Calculated properties

Crystal & Space group & Method & Result \\
\hline
Ca2MgAs2 & Cmc21 & r2SCAN+rVV10 & rms displacement of As along the a axis at 298 K 0.082 Å; As rms displacement from equilibrium along b, ⟨u_b²⟩^(1/2), at 298 K 0.094 Å; 298 K rms displacement ⟨u_c²⟩^(1/2) of arsenic atoms 0.108 Å \\
MgBa$_{2}$O$_{3}$ & C2/c & r²SCAN & rms displacement of Ba along the a axis at 298 K 0.104 Å; Ba rms displacement from equilibrium along b, ⟨u_b²⟩^(1/2), at 298 K 0.089 Å; 298 K rms displacement ⟨u_c²⟩^(1/2) of barium atoms 0.087 Å; rms displacement of Mg along the a axis at 298 K 0.081 Å; Mg rms displacement from equilibrium along b, ⟨u_b²⟩^(1/2), at 298 K 0.081 Å; 298 K rms displacement ⟨u_c²⟩^(1/2) of magnesium atoms 0.078 Å \\
Pa$_{2}$PbO$_{6}$ & P-3m1 & r²SCAN & 298 K rms displacement ⟨u_c²⟩^(1/2) of lead atoms 0.113 Å; rms vibrational amplitude of lead in a direction perpendicular to c at 298 K 0.096 Å; 298 K rms displacement ⟨u_c²⟩^(1/2) of protactinium atoms 0.058 Å; rms vibrational amplitude of protactinium in a direction perpendicular to c at 298 K 0.058 Å; 298 K rms displacement ⟨u_c²⟩^(1/2) of oxygen atoms 0.090 Å; rms vibrational amplitude of oxygen in a direction perpendicular to c at 298 K 0.091 Å \\
BaC$_{4}$O$_{4}$ & I4/mcm & r²SCAN & 298 K rms displacement ⟨u_c²⟩^(1/2) of barium atoms 0.100 Å; rms vibrational amplitude of barium in a direction perpendicular to c at 298 K 0.110 Å; 298 K rms displacement ⟨u_c²⟩^(1/2) of carbon atoms 0.094 Å; rms vibrational amplitude of carbon in a direction perpendicular to c at 298 K 0.116 Å; 298 K rms displacement ⟨u_c²⟩^(1/2) of oxygen atoms 0.117 Å; rms vibrational amplitude of oxygen in a direction perpendicular to c at 298 K 0.137 Å \\
CrInZnSe$_{4}$ & Imma & r²SCAN & rms displacement of Cr along the a axis at 298 K 0.084 Å; Cr rms displacement from equilibrium along b, ⟨u_b²⟩^(1/2), at 298 K 0.087 Å; 298 K rms displacement ⟨u_c²⟩^(1/2) of chromium atoms 0.084 Å; rms displacement of Se along the a axis at 298 K 0.088 Å; Se rms displacement from equilibrium along b, ⟨u_b²⟩^(1/2), at 298 K 0.092 Å; 298 K rms displacement ⟨u_c²⟩^(1/2) of selenium atoms 0.089 Å \\
Ag3CrF6 & R-3c & r2SCAN+U & 298 K rms displacement ⟨u_c²⟩^(1/2) of silver atoms 0.174 Å; rms vibrational amplitude of silver in a direction perpendicular to c at 298 K 0.182 Å; 298 K rms displacement ⟨u_c²⟩^(1/2) of chromium atoms 0.149 Å; rms vibrational amplitude of chromium in a direction perpendicular to c at 298 K 0.144 Å; 298 K rms displacement ⟨u_c²⟩^(1/2) of fluorine atoms 0.187 Å; rms vibrational amplitude of fluorine in a direction perpendicular to c at 298 K 0.199 Å \\
TiP2O6F2 & P-3 & r2SCAN+rVV10 & 298 K rms displacement ⟨u_c²⟩^(1/2) of fluorine atoms 0.105 Å; rms vibrational amplitude of fluorine in a direction perpendicular to c at 298 K 0.139 Å \\
Na3Tl3GeI8 & R-3m & r2SCAN+rVV10 & 298 K rms displacement ⟨u_c²⟩^(1/2) of sodium atoms 0.204 Å; rms vibrational amplitude of sodium in a direction perpendicular to c at 298 K 0.182 Å; 298 K rms displacement ⟨u_c²⟩^(1/2) of thallium atoms 0.173 Å; rms vibrational amplitude of thallium in a direction perpendicular to c at 298 K 0.204 Å; 298 K rms displacement ⟨u_c²⟩^(1/2) of germanium atoms 0.162 Å; rms vibrational amplitude of germanium in a direction perpendicular to c at 298 K 0.165 Å \\